{"compound": "UAg2Tl2S4", "space_group": "No. 12", "method": "r²SCAN", "average volume of thallium atoms by Bader partitioning [Å3]": 29.4, "average volume of silver atoms by Bader partitioning [Å3]": 19.2, "average volume of uranium atoms by Bader partitioning [Å3]": 19.8, "average volume of sulfur atoms by Bader partitioning [Å3]": 26.1}
{"compound": "Fe2SrNaCl8", "space_group": "No. 12", "method": "r²SCAN+U+rVV10", "average volume of sodium atoms by Bader partitioning [Å3]": 9.1, "average volume of strontium atoms by Bader partitioning [Å3]": 19.3, "average volume of iron atoms by Bader partitioning [Å3]": 12.3, "average volume of chlorine atoms by Bader partitioning [Å3]": 33.8}
{"compound": "NaBiS2O8", "space_group": "No. 11", "method": "r²SCAN", "average volume of sodium atoms by Bader partitioning [Å3]": 8.6, "average volume of bismuth atoms by Bader partitioning [Å3]": 16.9, "average volume of sulfur atoms by Bader partitioning [Å3]": 3.5, "average volume of oxygen atoms by Bader partitioning [Å3]": 15.8}
{"compound": "SrZnGa2", "space_group": "Pnma", "method": "r²SCAN", "average volume of strontium atoms by Bader partitioning [Å3]": 19.9, "average volume of zinc atoms by Bader partitioning [Å3]": 19.9, "average volume of gallium atoms by Bader partitioning [Å3]": 24.8}
{"compound": "TiCoSi", "space_group": "P-62m", "method": "r²SCAN", "average volume of titanium atoms by Bader partitioning [Å3]": 9.5, "average volume of cobalt atoms by Bader partitioning [Å3]": 14.4, "average volume of silicon atoms by Bader partitioning [Å3]": 14.6}
{"compound": "Sn2GaCa6", "space_group": "No. 189", "method": "r²SCAN", "average volume of calcium atoms by Bader partitioning [Å3]": 17.4, "average volume of gallium atoms by Bader partitioning [Å3]": 57.2, "average volume of tin atoms by Bader partitioning [Å3]": 60.2}
{"compound": "CdNi2Pr2", "space_group": "No. 127", "method": "r²SCAN", "average volume of praseodymium atoms by Bader partitioning [Å3]": 21.5, "average volume of nickel atoms by Bader partitioning [Å3]": 19.8, "average volume of cadmium atoms by Bader partitioning [Å3]": 26.6}
{"compound": "Cu3PdSr2Sb4", "space_group": "No. 115", "method": "r²SCAN", "average volume of strontium atoms by Bader partitioning [Å3]": 19.5, "average volume of palladium atoms by Bader partitioning [Å3]": 22.0, "average volume of copper atoms by Bader partitioning [Å3]": 16.8, "average volume of antimony atoms by Bader partitioning [Å3]": 28.9}